[RPBE] diffusion of Si along the fcc Cu Σ5 (210)[001] symmetric tilt GB (remark: the same calculation in r2SCAN missed its lab check): solute segregation energy from the preferred site in bulk copper (negative for binding) = -0.35 eV
[RPBE] O diffusion along the coincidence interface of Cu(111) with Ta-terminated WC-type TaN(0001), matched at 4:3 surface cells, rotated by 30°, TaN strained by -0.6% and -0.6% (remark: the same calculation in r2SCAN missed its lab check; an idealized interface): solute segregation energy from the preferred site in bulk copper (negative for binding) = -2.72 eV